Computed values

Within PBEsol, a neutral O vacancy (next to 2 Sn) in Ba4CaSn3O12 in Im-3m (40-atom cell, from the pure elements) is found to have an E_f of -0.29 eV.

A (1 1 0)-oriented surface of Ta5Ru3 in P4/mmm (6.7 Å film) was studied in r2SCAN, where its electron work function equals 4.48 eV.